Computed values

Within ωB97X-D3(BJ), the SiH3N(CH3)2 + SiH4 → CH3N(CH3)SiH2SiH3 + H2 silylation transition state in the gas phase (singlet path) is found to have an abs(ν_imag) of 1207 1/cm, a Si–H distance for the extra bond between the two reactants of 1.74 angstrom, a bond order (Mayer) of the additional Si···H bonding interaction between the reactants of 0.20 and a total Hirshfeld charge of the reactant 1 fragment of 0.01 e.

Within ωB97X-D3(BJ), the saddle point for Al(CH3)3 + Si(OOH)(OSiH3)3 → Al(OOSi(OSiH3)3)(CH3)2 + CH4 on the gas-phase potential energy surface (singlet path; second reactant: a molecular model of a hydroperoxide; surface modeled: silica) (remark: another of the model's groups binds in the highest saddle, which may lie too low) is found to have an abs(ν_imag) of 1144 1/cm, an Al–O distance for the extra bond between the two reactants of 1.90 angstrom, a bond order (Mayer) of the additional Al···O bonding interaction between the reactants of 0.57 and a total Hirshfeld charge of the reactant 1 fragment of 0.07 e.

Within ωB97X-D3(BJ), the transition state for the gas-phase ligand-exchange reaction HfF4 + SiH2Cl2 → HfClF3 + SiH2ClF (singlet path) is found to have an abs(ν_imag) of 163 1/cm and a total Hirshfeld charge of the reactant 1 fragment of -0.04 e.

the gas-phase transition state leading from TiCl4 + C6H5OH to Ti(OC6H5)Cl3 + HCl (singlet path; second reactant: a molecular model of a phenolic hydroxyl; surface modeled: an oxidised carbon mask, or a resist) was studied in ωB97X-D3(BJ), where its abs(ν_imag) equals 887 1/cm and its total Hirshfeld charge of the reactant 1 fragment equals -0.08 e.

Within ωB97X-D3(BJ), the transition state of the gas-phase abstraction GaF3 + H → GaF2 + HF (doublet path) is found to have an abs(ν_imag) of 848 1/cm, a Ga–H distance for the extra bond between the two reactants of 1.78 angstrom, a bond order (Mayer) of the additional Ga···H bonding interaction between the reactants of 0.54, a total Hirshfeld charge of the reactant 1 fragment of -0.09 e and a total spin population on the atoms of the first reactant of 0.70.

Within ωB97X-D3(BJ), the transition state of the gas-phase reaction CoCp(CO) + Si(OH)2(OSiH3)2 → CoH(OSi(OH)(OSiH3)2)Cp(CO) (triplet path; second reactant: a molecular model of a geminal silanol; surface modeled: silica) is found to have an abs(ν_imag) of 802 1/cm, a total Hirshfeld charge of the reactant 1 fragment of 0.25 e and a total spin population on the atoms of the first reactant of 2.01.

Within ωB97X-D3(BJ), the transition state of the gas-phase reaction Ru(C6H6) + C6H5OH → RuH(OC6H5)(C6H6) (singlet path; second reactant: a molecular model of a phenolic hydroxyl; surface modeled: an oxidised carbon mask, or a resist) (remark: another of the model's groups binds in the highest saddle, which may lie too low) is found to have an abs(ν_imag) of 1408 1/cm, a r(Ru-C) for the shorter additional inter-reactant bond of 2.10 angstrom, a Ru–C Mayer bond order (shorter extra bond linking the reactants) of 0.44, a r(Ru-C) for the longer additional inter-reactant bond of 2.27 angstrom, a MBO(Ru–C) for the longer additional inter-reactant bond of 0.51 and a total Hirshfeld charge of the reactant 1 fragment of 0.22 e.

the transition state of the gas-phase silylation Cu(dmap)2 + SiH4 → Cu(SiH3)(dmap) + Hdmap (doublet path; Hdmap: 1-dimethylamino-2-propanol, dmap: 1-dimethylamino-2-propoxide) was studied in ωB97X-D3(BJ), where its abs(ν_imag) equals 581 1/cm, its total Hirshfeld charge of the reactant 1 fragment equals 0.37 e and its total spin population on the atoms of the first reactant equals 1.00.

the WCl6 + H → WCl5 + HCl abstraction transition state in the gas phase (doublet path) was studied in ωB97X-D3(BJ), where its abs(ν_imag) equals 563 1/cm, its total Hirshfeld charge of the reactant 1 fragment equals -0.03 e and its total spin population on the atoms of the first reactant equals 0.23.

the transition state of the gas-phase oxygen transfer CuCl + N2O → CuOCl + N2 (triplet path, step 1 of 2) was studied in ωB97X-D3(BJ), where its abs(ν_imag) equals 129 1/cm, its Cu–N distance for the extra bond between the two reactants equals 1.86 angstrom, its bond order (Mayer) of the additional Cu···N bonding interaction between the reactants equals 0.85, its total Hirshfeld charge of the reactant 1 fragment equals 0.21 e and its total spin population on the atoms of the first reactant equals 0.67.

Within ωB97X-D3(BJ), the transition state of the gas-phase oxidative addition Ru(CH3)Cp(CO) + SiH2Cl2 → Ru(SiH2Cl)(CH3)CpCl(CO) (singlet path) is found to have an abs(ν_imag) of 79 1/cm and a total Hirshfeld charge of the reactant 1 fragment of 0.11 e.

the transition state of the gas-phase protolysis SiH2I2 + HCl → SiHClI2 + H2 (singlet path) was studied in ωB97X-D3(BJ), where its abs(ν_imag) equals 915 1/cm, its Si–H distance for the extra bond between the two reactants equals 1.80 angstrom, its bond order (Mayer) of the additional Si···H bonding interaction between the reactants equals 0.21 and its total Hirshfeld charge of the reactant 1 fragment equals 0.13 e.

Within ωB97X-D3(BJ), the transition state of the gas-phase reaction Hf(MeCp)2(CH3)2 + cyclo[OSiH2OSiH2OSiH2] → Hf(OSiH2OSiH2OSiH2CH3)(MeCp)2(CH3) (singlet path; second reactant: a molecular model of a siloxane ring of three Si; surface modeled: silica) is found to have an abs(ν_imag) of 114 1/cm and a total Hirshfeld charge of the reactant 1 fragment of 0.12 e.

Within ωB97X-D3(BJ), the transition state of the gas-phase reaction Hf(N(CH3)2)3Cp + SiH(NH2)3 → HfH(N(CH3)2)2Cp + Si(NH2)3(N(CH3)2) (singlet path, step 2 of 2; second reactant: a molecular model of a hydride on nitride; surface modeled: silicon nitride) is found to have an abs(ν_imag) of 66 1/cm, a Hf–N distance for the extra bond between the two reactants of 2.38 angstrom, a bond order (Mayer) of the additional Hf···N bonding interaction between the reactants of 0.45, a Hf–Si distance for the extra bond between the two reactants of 2.95 angstrom, a bond order (Mayer) of the additional Hf···Si bonding interaction between the reactants of 0.17 and a total Hirshfeld charge of the reactant 1 fragment of -0.16 e.

Within ωB97X-D3(BJ), the transition state of the gas-phase abstraction TiF4 + CH3 → TiF3 + CH3F (doublet path) is found to have an abs(ν_imag) of 1093 1/cm, a Ti–C distance for the extra bond between the two reactants of 3.33 angstrom, a bond order (Mayer) of the additional Ti···C bonding interaction between the reactants of 0.33, a total Hirshfeld charge of the reactant 1 fragment of -0.23 e and a total spin population on the atoms of the first reactant of 0.54.

the transition state of the gas-phase abstraction Ru(C6H6)(chd) + Cl → Ru(cyclo[CH2CHCHCHCHCH])(C6H6) + HCl (doublet path; chd: 1,3-cyclohexadiene) was studied in ωB97X-D3(BJ), where its abs(ν_imag) equals 846 1/cm, its total Hirshfeld charge of the reactant 1 fragment equals 0.38 e and its total spin population on the atoms of the first reactant equals 0.83.